Simulation summary

Compound & System & Theory & Remark & ¹¹⁵In NMR quadrupolar coupling parameter C_Q [MHz] \\
\hline
melt-quenched amorphous InGaZnO$_4$ (quench rate 270 K/ps) & In atom (bonded to 5 O; 3.03 Å from the defect) at interstitial H (charge -1; as H on metal; nearest metals Ga at 1.7 Å, Zn at 1.8 Å, Zn at 2.6 Å, In at 3.0 Å and Ga at 3.1 Å) & HSE06 on r2SCAN geometries & such values missed their lab check, which had only other elements; a learned potential made the glass; usually not the lowest form at this charge; the sign means little, as η is near 1 & 230 \\